DFT results

Compound; Space group; Case; Method; Remark; Result
amorphous oxide of In and Ga in the atomic ratio 1:1; -; "In atom (neighbours O at 2.07, 2.12, 2.16, 2.22, 2.42 and 2.48 Å; nearest metal Ga at 3.01 Å; 2.65 Å from the defect) at an O vacancy (charge +2; the missing O was bonded to 2 In and 1 Ga; nearest metals Ga at 2.5 Å, In at 2.5 Å, In at 2.6 Å, Ga at 2.7 Å and In at 3.4 Å)"; LAK on r2SCAN geometries; "such values missed their lab check, which had only other elements; a learned potential made the glass"; "¹¹⁵In C_Q 325 MHz; quadrupolar asymmetry 0.65"
gaseous CBrI2; -; name: bromodiiodomethyl radical; B2GP-PLYP-D3(BJ)//ωB97X-D3(BJ); -; adiabatic IP 7.46 eV
gas-phase oxidative addition WCp2 + SiH4 → WH(SiH3)Cp2; -; -; r2SCAN-D4//ωB97X-D3(BJ); "the same calculation in ωB97M-V missed its lab check on activation energies; spin-contaminated; strong spin-orbit coupling is left out"; Δ‡H at 298 K (singlet PES, referenced to separated reactants) 26.8 kJ mol⁻¹
In2O3 in the amorphous phase; -; O atom (bonded to 4 In at 2.14 to 2.24 Å), defect-free, quenched sample 3; LAK on r2SCAN geometries; "such values missed their lab check; a learned potential made the glass"; ¹⁷O quadrupole coupling constant (C_Q) -1.58 MHz
gaseous RhCl(PF3); -; name: chloro(trifluorophosphine)rhodium; ωB97M-V without VV10//ωB97X-D3(BJ); "not checked against measurements; a ground state's spin is unsure"; rotationally averaged electronic polarisability in the static limit 11.2 Å³
RuAl; Pm-3m, #221; Li substituting for Al; DFT-r2SCAN; -; "Li Bader charge 0.83 e; μ(Li) 0.0 Bohr magnetons; relaxation volume -1.4 Å³; d_min(Li-Ru) 2.58 Å; d_min(Li-Al) 2.97 Å"
ZB InAs; -; P substituting for As, neutral, 1e20 defects/cm³, 300 K, relaxation-time approximation; HSE06 (partly with r2SCAN force constants) + T-matrix and Boltzmann transport; the same calculation in r2SCAN missed its lab check; "cut-off frequency below which phonon modes account for 50% of the lattice heat conduction 1.1 THz; phonon mean free path at 50% cumulative thermal conductivity 440 nm"
2H-AlN; -; missing N atom, in its lowest form at each charge; DD-r2SCAN; "the spin is unsure; not checked against measurements"; "lowest principal value of the force dipole tensor at defect charge q = -1, Fermi level at the top of the valence band (positive when it dilates the crystal) -4.9 eV; middle eigenvalue of the elastic dipole tensor, charge state -1, E_F at the valence band maximum (positive for lattice expansion) -0.4 eV; P_max(q = -1, E_F = E_VBM), largest eigenvalue of the elastic dipole tensor (positive = expansion) 11.9 eV"
the bcc Mo(110) / 12.5 Cl atoms per nm² / bcc Mo(110) junction; -; listed from the bottom up, close-packed rows parallel; LAK + Landauer transport; "the same calculation in r2SCAN missed its lab check on sharp joins of pure metals; an idealized interface; tunneling, so only an order of magnitude"; "specific resistance (resistance × area) 202 fΩ m²; ⟨R⟩, average electron reflection probability 99.6 %; Landauer G/A 0.004927 ×10¹⁵ S/m²"
amorphous SiO2 with a surface OH density of 4.1 nm⁻²; -; "band of the rock of CH3 bonded to N (the 2nd highest in wavenumber of 6 such; one mode per cell) at the reacting site after the step O-H* + SiMe2(NMe2)2 → O-SiMe(NMe2)2* + CH4, 1.5 nm² cell"; rev-vdW-DF2; "not checked against measurements; one small patch, and a learned potential made the glass; the product may have lower forms"; infrared band strength per cell for out-of-plane polarisation 26 km/mol
hcp Ru Σ7 (21-30)[0001] symmetrical tilt grain boundary with Mg impurity; -; one solute atom per 0.61 nm²; DFT-r2SCAN; "only its sign was checked against measurements; the host has moments that may be an artifact"; "Rice-Wang change in work of separation per solute atom, solute at its most stable site on either fracture surface (negative if embrittling) -0.67 eV; ΔW_sep (solute at its lowest-energy fracture-surface site) -0.18 J m-2"
interstitial fluorine in amorphous gallium zinc oxide (Ga:Zn = 1:1); -; at a site where it rests at charge -1 as a fluoride ion, with F bonded to Ga at 1.88 Å, Zn at 2.15 Å, Fermi level at the conduction band minimum, against ½F2; HSE06 (relaxed in HSE06); "a learned potential made the glass; not checked against measurements; one site in one model"; ΔE_f (charge -1) -3.84 eV
reaction Cu(hfac)(vtms)(g) + 3 Al(CH3)3(g) → CuAl2(s) + Al(hfac)(CH3)2(g) + vtms(g) + 7/3 CH3CCH(g) + 35/6 H2(g); -; hfac: hexafluoroacetylacetonate, vtms: vinyltrimethylsilane, SiC5H12; rev-vdW-DF2; this method missed its lab check, putting depositions too far uphill; "reaction energy from total electronic energies 4.14 eV; ΔG_rxn (200 °C, each gas at 1 bar) -0.01 eV; ΔG_rxn (300 °C, each gas at 1 bar) -0.67 eV; ΔG_rxn (400 °C, each gas at 1 bar) -1.34 eV"
amorphous In-Zn oxide (In:Zn = 1:5); -; "O atom (bonded to 1 In and 3 Zn; 2.93 Å from the defect) at interstitial H (charge -1; as a hydroxyl; nearest metals Zn at 2.3 Å, Zn at 2.4 Å, Zn at 2.4 Å, Zn at 2.5 Å and In at 2.8 Å)"; HSE06 on r2SCAN geometries; "such values missed their lab check; a learned potential made the glass; it may ionize in a larger cell; metals trap two of the electrons, and in HSE06 such forms are almost never as stable as charge +1"; ¹⁷O quadrupole coupling constant (C_Q) -1.46 MHz
diamond cubic Si; -; Sc on a lattice site, net spin 1 μB at charge 0 and 0 μB at charge -1; DFT-HSE06; such values missed their lab check; "effective vibrational quantum ħΩ at charge 0 along the generalized coordinate Q between charge states 0 and -1 11 meV; ΔE_rel at q = -1, initial geometry q = 0 0.21 eV; HR factor, q = -1, starting at the q = 0 geometry 15; effective vibrational quantum ħΩ at charge -1 along the generalized coordinate Q between charge states 0 and -1 14 meV; 0 K emission peak width (FWHM) for capture of a CBM electron by the 0 charge state 0.08 eV"
gas-phase reaction IrCp(chd) + NH3 → Ir(NH2)(chd) + CpH; -; chd: 1,3-cyclohexadiene; transition-state theory on ωB97M(2)//PBE0-D3(BJ); "not checked against measurements; the saddle lies below the separated products; the barrier from the reactants' complex may be much higher"; "log10 of the rate per molecule in s⁻¹ at a co-reactant partial pressure of 100 Pa and 200 °C -17.2; log10 of the rate per molecule in s⁻¹ at a co-reactant partial pressure of 100 Pa and 300 °C -13.7; log10 of the rate per molecule in s⁻¹ at a co-reactant partial pressure of 100 Pa and 400 °C -11.3"
aqueous-phase ligand substitution [PbF(H2O)3]⁺ + F⁻ → [PbF2(H2O)] + 2 H2O; -; -; ωB97M-V/SMD//B3LYP-D4 with 12 explicit outer waters; "this method missed its lab check; the method's mean absolute error on like measurements is 1.8 log units"; "log10 of the complex formation constant at 25 °C 0.2; standard Gibbs energy of reaction (Δ_rG°) at 25 °C -1.2 kJ mol⁻¹"
(Zn, Sn)-codoped w-GaN with Zn on 4.17% and Sn on 4.17% of cation sites; -; stress-free, one quasi-random Ga44Zn2Sn2N48 cell; DFT (LDA); the same calculation in r2SCAN+rVV10 missed its lab check; "ε∞ (E ⊥ c) 5.83; high-frequency dielectric constant parallel to the c axis 6.02"
monoclinic HfO2; -; C substituting for O adjacent to Si substituting for Hf, charge -2, on the O site with 4 Hf at 2.14 to 2.25 Å; DFT-r2SCAN; -; "Hf Bader charge (one atom, 3.8 Å from the defect center) 2.63 e; Hf Bader charge (mean of 2 atoms, 3.9 Å from defect centre) 2.65 e"
reaction Cu(CF3C(O)CC(CF3)O)(vtms)* → Cu(vtms)* + CF3C(O)CC(CF3)O* on Cu(111); -; vtms: vinyltrimethylsilane, SiC5H12; rev-vdW-DF2; "this method missed its lab check; no saddle was found on the path; the top lies below the separated reactants or products"; energy of the highest point on the proposed path relative to the adsorbed reactant 0.04 eV
Cl at the coincidence interface of Cu(111) with Ru(0001); -; one solute atom per 0.72 nm², matched at 13:12 surface cells, rotated by 16.1°, Ru strained by -2.7% and -2.7%; DFT-r2SCAN; "this method missed its lab check; an idealized interface, with no sites tried inside the Ru; the conductor would break within itself first"; "change in Griffith work of interfacial separation per solute atom (Rice-Wang, negative if embrittling), solute on the ruthenium fracture surface -3.59 eV; change in ideal work of separation per area, solute remaining on the Ru surface -0.80 J m-2"
4H-SiC; -; C-on-Si antisite defect adjacent to a missing Si atom, 4H polytype, charge -1, spin 3/2, on the hexagonal site of Si and the quasi-cubic site of Si, about Cs symmetry, nucleus: Si with 4 C at 1.82 to 1.90 Å, 3.79 Å from the atom with the most spin, mean of 2 alike; r2SCAN on HSE06 geometries; -; ∫(ρ↑ − ρ↓) dV over the atom's Voronoi cell 0.003 electrons
SiO2 on the basal planes of 4H-SiC; -; "O atom (bonded to 2 Si at 1.61 Å with an angle of 160°; 3.1 Å from the defect's centre; 4.1 Å into the amorphous SiO2 from the interface at the Si face (0001) of 4H-SiC) at a C dangling bond (backed by three Si, a C adatom over a second-layer C) with added F (charge 0; 1.1 Å into the amorphous SiO2 from the interface at the Si face (0001) of 4H-SiC) in a stack"; HSE06 ΔSCF; "atoms' shifts narrowly missed their lab check; one small model of the interface"; O 1s chemical shift relative to the same atom in the absence of the defect -0.23 eV
porous organosilicate glass (SiCOH) with a CH3:Si ratio of 2:3 (Si27C18O45H54 model); -; reaction Si-CH3 + H2 → Si-H + CH4 of one molecule with one Si-CH3 bond, at one 1.83 Å bond picked as typical, with the attacked Si bonded to 3 O and 1 C, and the leaving C to 3 H and 1 Si at angles of 110°, 110° and 112° to the bond; r2SCAN+rVV10; "barely checked against measurements; the glass is a bond-switching model; other bonds change too; probably about 0.2 eV too low, to judge by coupled cluster on molecules"; "energy of the activated complex relative to the free gas and the bare glass 2.96 eV; barrier to reaction from the molecule's energetically most favourable state beside the bond 3.04 eV"
bixbyite Y2O3; -; missing O atom, charge 0, atom: O with 4 Y at 2.25 to 2.34 Å, 4.6 Å from the defect; r2SCAN ΔSCF; such values missed their lab check; "O 1s core-level shift relative to the perfect crystal 0.03 eV; initial-state contribution to the O 1s core-level shift relative to the perfect crystal 0.09 eV; screening contribution to the O 1s binding-energy shift with respect to the pristine crystal -0.06 eV"
amorphous InGaZnO4 with a low mass density of 5.24 g cm⁻³; -; "Zn atom (bonded to 4 O; to 5 O without the defect; 3.66 Å from the defect) at an O vacancy (charge 0; the missing O was bonded to 1 In, 1 Ga and 1 Zn; nearest metals Ga at 1.5 Å, In at 1.9 Å, Zn at 3.0 Å, Zn at 3.4 Å and Zn at 3.7 Å)"; HSE06 on r2SCAN geometries; "such values missed their lab check; a learned potential made the glass"; zinc-67 quadrupolar coupling C_Q -21.5 MHz
an adlayer of CH3O on Hf/N-terminated HfN(100); -; 1.03 nm² cell; rev-vdW-DF2; the program warned about an electronic state; "φ (coverage 9.7 nm⁻²) 3.48 eV; mean Bader charge per adsorbate at 9.7 per nm² -0.58 e"
gaseous GaFCl2; -; -; PBE0-D3(BJ); -; "electric dipole moment 0.91 D; HOMO eigenvalue -9.77 eV; calculated HOMO–LUMO gap 7.57 eV; zero point energy 12.3 kJ mol⁻¹; S°(298 K) 323 J/(mol K); harmonic IR peak position of the most intense band 479 cm⁻¹"
OH-terminated a-MoO3 (4.1 OH/nm²) as a model for molybdenum native oxide; -; "reaction Ru(tmm)(CO)3 → Ru(tmm)(CO)2* + CO (Ru(tmm)(CO)3 = tricarbonyl(trimethylenemethane)ruthenium) at a full inhibitor layer of (dimethylamino)trimethylsilane (bound by SiMe3(NMe2) + H* → SiC3H9* + C2H7N; 2.7 per nm²), 1.46 nm² cell"; r2SCAN+rVV10; one patch of a glass that a learned potential made; "atoms-in-molecules (AIM) charge of the reacting O atom at the transition state -0.88 e; atoms-in-molecules (AIM) charge of the reacting Ru atom at the transition state 0.87 e; atoms-in-molecules (AIM) charge of the reacting C atom at the transition state 1.17 e"
polar Pca2₁ Hf0.5Zr0.5O2 with cation-site fractions of 6.25% Ba and 12.5% Ta; -; stress-free, one quasi-random Hf13Zr13Ta4Ba2O64 cell; DFT (LDA); not checked against measurements; average ion-clamped dielectric constant ε_∞ 5.46
gas-phase dissociative ionization e⁻ + GaHEt → GaEt + H⁺ + 2 e⁻; -; -; CCSD(T)//ωB97X-D3(BJ); not checked against measurements; thermochemical onset at 0 K 15.22 eV
TiSi2; Cmcm, #63; Ge substituting for Si, the 4c Si site whose nearest neighbor is Si at 2.51 Å; RPBE + defect scattering theory; not checked against measurements; Tr(Δρ_0)/(3c) (c → 0) 0.510 μΩ cm per at.%